First-principles data

LaTaNbCu2 (I-4m2, no. 119) by optB88-vdW => calculated Eg 0.0 eV
Hf2Ta2Al3 (P6/mmm) by mBEEF => average volume per atom 17 Å^3/atom
Pd5Zn (Cmmm, no. 65) by MS-PBEl => E_form -0.2 eV atom⁻¹
Sr2Ag2PAs (P-6m2, no. 187) by HSE06 => lowest zone-center optical phonon frequency (negative if imaginary) 67.56 cm⁻¹